DFT results

When cubic Ti2NbZn(110) (space group Fm-3m) is calculated with r2SCAN, the vacuum work function is 4.3 eV.
We ran RPBE on monoclinic Pd5B(001) (space group P21/c) and found that its vacuum work function is 4.5 eV.
We ran r2SCAN on the (150) surface of Mn3Al2B2 (space group Cmmm) and found that its vacuum work function is 4.9 eV.
We ran r2SCAN+rVV10 on the (110) surface of CsCl-type LaTl (space group Pm-3m) and found that its vacuum work function is 3.1 eV.
When orthorhombic NbV3C2(010) (space group Imma) is calculated with r2SCAN, the vacuum work function is 3.5 eV.
We ran r2SCAN on tetragonal Rh2HfIn(100) (space group I4/mmm) and found that its vacuum work function is 4.2 eV.
When tetragonal Mg2PdCd2(105) (space group I4/mmm) is calculated with r2SCAN, the vacuum work function is 4.0 eV.
When rhombohedral Mg2IrCu3(11-23) (space group R-3m) is calculated with r2SCAN, the vacuum work function is 4.2 eV.
We ran r2SCAN on orthorhombic Ti2Sn3(010) (space group Cmce) and found that its vacuum work function is 4.4 eV.
When tetragonal La3Ac(112) (space group I4/mmm) is calculated with r2SCAN, the vacuum work function is 3.1 eV.
When the (10-11) surface of Zr2TlN (space group P63/mmc) is calculated with r2SCAN, the vacuum work function is 3.8 eV.
We ran r2SCAN+rVV10 on B2 ScPt(211) and found that its vacuum work function is 3.5 eV.
We ran r2SCAN on trigonal Co2Ga2Ge(0001) (space group P-3m1) (spin-restricted) and found that its vacuum work function is 4.7 eV.
When the (110) surface of KPtGe2 (space group Cmcm) is calculated with r2SCAN, the vacuum work function is 2.6 eV.
We ran r2SCAN on orthorhombic Y2GaGe2(010) (space group Immm) and found that its vacuum work function is 4.1 eV.
We ran r2SCAN on hexagonal WB4(10-10) (space group P63/mmc) and found that its vacuum work function is 5.4 eV.
When rhombohedral TaBe3(01-12) (space group R-3m) is calculated with LDA, the vacuum work function is 4.4 eV.
When hexagonal Sr2NiGe3(10-11) (space group P6/mmm) (spin-restricted) is calculated with r2SCAN, the vacuum work function is 2.8 eV.
When orthorhombic Ti2NbGa(010) (space group Cmcm) is calculated with r2SCAN, the vacuum work function is 4.5 eV.
We ran r2SCAN on hexagonal LaNiIn(10-10) (space group P-62m) (spin-restricted) and found that its vacuum work function is 2.8 eV.
When cubic NaPd3B(100) (space group Pm-3m) is calculated with r2SCAN, the vacuum work function is 3.1 eV.
We ran r2SCAN on the (02-21) surface of LiTi2Ir3 (space group P-3m1) and found that its vacuum work function is 4.2 eV.
When tetragonal ScPt2In7(100) (space group I4/mmm) is calculated with r2SCAN, the vacuum work function is 4.4 eV.
We ran PBEsol on the (10-12) surface of Hf3OsCu2 (space group P-3m1) and found that its vacuum work function is 4.1 eV.